First-principles data

V40BeC16 (P1), no spin; r²SCAN; formation energy: -0.42 eV per atom
ZnCuAgGeSe₄ (I-4, tetragonal); r2SCAN+rVV10; density: 5.66 g/cm³; energy above competing phases: 24 meV/atom; cohesive energy: 3.36 eV/atom